Computed values

PtSnS₃Se [Cm]
functional: HSE06
calculated energy band gap: 1.3 eV